Computed values

[r2SCAN+rVV10] otherwise clean (10-10) surface of β-Si3N4 at an adsorbed HBr coverage of 4.5 nm⁻², 1.32 nm² surface cell (remark: a rebuilt layer, which a real surface needn't reach; from a provisional projection): avg. ICOHP (Si–N back bonds, intact), before modification, surface Si binding 1 added Br = -9.27 eV, ⟨ICOHP⟩ of intact Si–N backbonds, after modification, surface Si with 1 added Br = -8.10 eV
[r2SCAN+rVV10] AlN (10-10) slab with every top Al bonded to one OH and every top N to one H, plus 8.6 adsorbed HCl per nm², 0.93 nm² surface cell (remark: a rebuilt layer, which a real surface needn't reach; from a provisional projection; the starting surface has a lower form): average ICOHP of the intact Al–N back bonds before surface modification (lifted surface Al bonded to 4 added Cl) = -5.42 eV, avg. intact Al-N back-bond ICOHP (after modification, lifted surface Al bonded to 4 added Cl) = -4.18 eV